Simulation summary

DFT-r2SCAN run on hexagonal Hf2AlB6 in P6/mmm finished: bulk modulus = 228 GPa
DFT-r2SCAN run on hexagonal Er3Co2Ga4 in P-6 finished: bulk modulus = 96 GPa
r²SCAN+rVV10 run on monoclinic Cd2Ge2As3P in C2 finished: bulk modulus = 67 GPa
r²SCAN+rVV10 run on AlSiSe3 in P-31m finished: bulk modulus = 37 GPa